DFT results

crystal, space group, method, CBM effective mass [m_e]
lanthanum bismuth oxide (La2Bi7O14), No. 1, r2SCAN+rVV10, 5.90
rubidium cadmium tin oxide (Rb2CdSnO4), No. 82, DFT (r2SCAN), 0.38
cesium gadolinium scandium selenide (Cs2GdScSe4), No. 164, r2SCAN+rVV10, 0.70
EuMnSbF, No. 129, DFT (r2SCAN), 2.00
francium manganese chloride (Fr3Mn2Cl7), No. 139, r2SCAN+U+rVV10, 0.44
Ag2Mo3O9(SeO3), P21/c, DFT (r2SCAN), 4.40
barium samarium iron oxide (BaSmFe2O5), No. 123, r2SCAN+U, 7.70
BaScAsH2, Cmcm, DFT (r2SCAN), 0.11
rubidium lutetium zinc selenide (RbLuZnSe3), No. 63, r2SCAN+rVV10, 0.53
magnesium aluminum telluride (MgAl2Te4), No. 82, r2SCAN+rVV10, 0.55
calcium uranium sulfide (CaUS3), No. 62, DFT (r2SCAN), 6.10
VMo2S4, C2/c, DFT (r2SCAN), 2.80
CaBeB2O5, No. 14, DFT (r2SCAN), 0.98
lead technetium iodide (PbTcI6), No. 12, r2SCAN+rVV10, 6.30
Zn2(SO3)(SO4), P-1, DFT (r2SCAN), 0.77
barium calcium silver sulfide (Ba2CaAg2S4), No. 12, r2SCAN+rVV10, 0.38
cesium iron chloride (Cs3Fe2Cl9), No. 194, r2SCAN+U+rVV10, 28.00
barium cerium silver chloride (BaCeAg2Cl8), No. 2, r2SCAN+rVV10, 24.00
magnesium indium chromium oxide (MgInCrO4), No. 91, r2SCAN+U, 0.40
CdHf(BO3)2, No. 148, DFT (r2SCAN), 0.60
rubidium silver neptunium selenide (RbAgNpSe3), No. 63, r2SCAN+rVV10, 4.00
sodium titanium chloride (NaTi2Cl6), No. 12, r2SCAN+U, 7.60
scandium aluminum selenide (ScAlSe3), No. 62, r2SCAN+rVV10, 1.80
ferrous sulfite, No. 62, r2SCAN+U, 5.80
barium strontium ruthenium oxide (Ba4SrRu3O12), No. 186, DFT (r2SCAN), 10.00
FrLa(SeO4)2, No. 147, DFT (r2SCAN), 0.71
yttrium carbide (Y4C3), No. 220, DFT (r2SCAN), 0.35
catamarcaite (Cu6GeWS8), -, DFT (r2SCAN), 0.55
Ca2PbCdCl8, P2/m, r2SCAN+rVV10, 1.70
BaPTe3, No. 14, r2SCAN+rVV10, 0.66
RbCu2(SO4)2(OH)·H2O, Cm, DFT (r2SCAN), 37.00
Pb3Bi2Se2S4, No. 166, r2SCAN+rVV10, 0.23